| formula | case | theory | R(Ga-Sb) in the transition-state geometry, new bond [Å] | R(Si-Cl) in the transition-state geometry, new bond [Å] | TS bond length of the Sb–Si bond that is cleaved [Å] | TS bond length of the Ga–Cl bond that is cleaved [Å] | lower bound on the imaginary mode frequency at the first-order saddle point [cm⁻¹] |
|---|---|---|---|---|---|---|---|
| α-cristobalite SiO2(101) with 4.9 single silanols per nm² | reaction O-GaCl2* + Sb(SiMe3)3 → O-GaCl(Sb(SiMe3)2)* + SiMe3Cl (ligand swap with a co-reactant; following O-H* + GaCl3 → O-GaCl2* + HCl; the grafted Ga is bonded to one O and one OH of the surface), 1.63 nm² cell | r²SCAN+rVV10 | 2.55 | 2.56 | 3.19 | 2.33 | 112 |